DFT results

Within r2SCAN with spin–orbit coupling, trigonal yttrium scandium tungsten oxide (YScWO6) in P-31c is found to have a spin splitting of the valence band of 0.00 meV, a valence-band spin-splitting coefficient α of 0.00 eV Å, a SOC-induced conduction-band spin splitting of 0.00 meV and a spin-splitting strength α in the conduction band of 0.00 eV Å.
Within r2SCAN with spin–orbit coupling, monoclinic Ba(SCN)Cl in P21/m is found to have a spin splitting of the valence band of 0.00 meV, a valence-band spin-splitting coefficient α of 0.00 eV Å, a SOC-induced conduction-band spin splitting of 0.00 meV and a spin-splitting strength α in the conduction band of 0.00 eV Å.
monoclinic Cs2C2O4 in P21/c was studied in r2SCAN with spin–orbit coupling, where its spin splitting of the valence band equals 0.00 meV, its valence-band spin-splitting coefficient α equals 0.00 eV Å, its SOC-induced conduction-band spin splitting equals 0.00 meV and its spin-splitting strength α in the conduction band equals 0.00 eV Å.
Within r2SCAN with spin–orbit coupling, monoclinic Ag2Al2GeO6 in C2/m is found to have a spin splitting of the valence band of 0.00 meV, a valence-band spin-splitting coefficient α of 0.00 eV Å, a SOC-induced conduction-band spin splitting of 0.00 meV and a spin-splitting strength α in the conduction band of 0.00 eV Å.
Within r2SCAN with spin–orbit coupling, triclinic rubidium lead oxide (Rb4PbO4) in P-1 is found to have a spin splitting of the valence band of 0.00 meV, a valence-band spin-splitting coefficient α of 0.00 eV Å, a SOC-induced conduction-band spin splitting of 0.00 meV and a spin-splitting strength α in the conduction band of 0.00 eV Å.
Within r2SCAN with spin–orbit coupling, InTa(PO4)2(SO4) in Cc is found to have a spin splitting of the valence band of 1 meV and a SOC-induced conduction-band spin splitting of 0.00 meV.
Within r2SCAN with spin–orbit coupling, orthorhombic Hg4AsI5 in Cmce is found to have a spin splitting of the valence band of 0.00 meV, a valence-band spin-splitting coefficient α of 0.00 eV Å, a SOC-induced conduction-band spin splitting of 0.00 meV and a spin-splitting strength α in the conduction band of 0.00 eV Å.
Within r2SCAN with spin–orbit coupling, rhombohedral cesium lithium scandium bromide (Cs2LiScBr6) in R-3m is found to have a spin splitting of the valence band of 0.00 meV, a valence-band spin-splitting coefficient α of 0.00 eV Å, a SOC-induced conduction-band spin splitting of 0.00 meV and a spin-splitting strength α in the conduction band of 0.00 eV Å.
Within r2SCAN with spin–orbit coupling, monoclinic potassium mercury titanium oxide (K2HgTiO4) in C2 is found to have a spin splitting of the valence band of 13 meV, a SOC-induced conduction-band spin splitting of 0.00 meV and a spin-splitting strength α in the conduction band of 0.05 eV Å.
orthorhombic barium magnesium oxide (BaMgO2) in Cmcm was studied in r2SCAN with spin–orbit coupling, where its spin splitting of the valence band equals 0.00 meV, its valence-band spin-splitting coefficient α equals 0.00 eV Å, its SOC-induced conduction-band spin splitting equals 0.00 meV and its spin-splitting strength α in the conduction band equals 0.00 eV Å.
ZrW2O8 in C2/m was studied in r2SCAN with spin–orbit coupling, where its spin splitting of the valence band equals 0.00 meV, its valence-band spin-splitting coefficient α equals 0.00 eV Å, its SOC-induced conduction-band spin splitting equals 0.00 meV and its spin-splitting strength α in the conduction band equals 0.00 eV Å.
Within r2SCAN with spin–orbit coupling, orthorhombic NaBi(CO3)2 in Pmc21 is found to have a spin splitting of the valence band of 0.00 meV, a SOC-induced conduction-band spin splitting of 110 meV and a spin-splitting strength α in the conduction band of 0.67 eV Å.
Within r2SCAN with spin–orbit coupling, monoclinic barium indium fluoride (Ba2InF7) in P21/c is found to have a spin splitting of the valence band of 0.00 meV, a valence-band spin-splitting coefficient α of 0.00 eV Å, a SOC-induced conduction-band spin splitting of 0.00 meV and a spin-splitting strength α in the conduction band of 0.00 eV Å.
hexagonal intermetallic K3Bi in P63cm was studied in r2SCAN with spin–orbit coupling, where its spin splitting of the valence band equals 0.00 meV and its SOC-induced conduction-band spin splitting equals 0.00 meV.
GaAlTeO6 in P42nm was studied in r2SCAN with spin–orbit coupling, where its spin splitting of the valence band equals 0.00 meV and its SOC-induced conduction-band spin splitting equals 0.00 meV.
Within r2SCAN with spin–orbit coupling, orthorhombic cesium lanthanum cadmium selenide (CsLaCdSe3) in Cmcm is found to have a spin splitting of the valence band of 0.00 meV, a valence-band spin-splitting coefficient α of 0.00 eV Å, a SOC-induced conduction-band spin splitting of 0.00 meV and a spin-splitting strength α in the conduction band of 0.00 eV Å.
Within r2SCAN with spin–orbit coupling, monoclinic potassium lithium indium bromide (KLiInBr3) in P21/m is found to have a spin splitting of the valence band of 0.00 meV, a valence-band spin-splitting coefficient α of 0.00 eV Å, a SOC-induced conduction-band spin splitting of 0.00 meV and a spin-splitting strength α in the conduction band of 0.00 eV Å.
Within r2SCAN with spin–orbit coupling, K2ZnHfO4 in I-4 is found to have a spin splitting of the valence band of 71 meV and a SOC-induced conduction-band spin splitting of 0.00 meV.
Within r2SCAN with spin–orbit coupling, C8H2O4Cl4 in P21/c is found to have a spin splitting of the valence band of 0.00 meV, a valence-band spin-splitting coefficient α of 0.00 eV Å, a SOC-induced conduction-band spin splitting of 0.00 meV and a spin-splitting strength α in the conduction band of 0.00 eV Å.
Within r2SCAN with spin–orbit coupling, PX-phase PbTiO3 is found to have a spin splitting of the valence band of 0.00 meV, a valence-band spin-splitting coefficient α of 0.00 eV Å, a SOC-induced conduction-band spin splitting of 0.00 meV and a spin-splitting strength α in the conduction band of 0.00 eV Å.
rhombohedral intermetallic Fr3Ag3Bi2 in R-3m was studied in r2SCAN with spin–orbit coupling, where its spin splitting of the valence band equals 0.00 meV, its valence-band spin-splitting coefficient α equals 0.00 eV Å, its SOC-induced conduction-band spin splitting equals 0.00 meV and its spin-splitting strength α in the conduction band equals 0.00 eV Å.
Within r2SCAN with spin–orbit coupling, monoclinic sodium yttrium tin bromide (NaYSn2Br8) in P2/m is found to have a spin splitting of the valence band of 0.00 meV, a valence-band spin-splitting coefficient α of 0.00 eV Å, a SOC-induced conduction-band spin splitting of 0.00 meV and a spin-splitting strength α in the conduction band of 0.00 eV Å.
Within r2SCAN with spin–orbit coupling, trigonal lithium thallium zirconium bromide (LiTlZrBr6) in P-31c is found to have a spin splitting of the valence band of 0.00 meV, a valence-band spin-splitting coefficient α of 0.00 eV Å, a SOC-induced conduction-band spin splitting of 0.00 meV and a spin-splitting strength α in the conduction band of 0.00 eV Å.
Within r2SCAN with spin–orbit coupling, monoclinic YScSi2O7 in C2 is found to have a spin splitting of the valence band of 0.00 meV and a SOC-induced conduction-band spin splitting of 0.00 meV.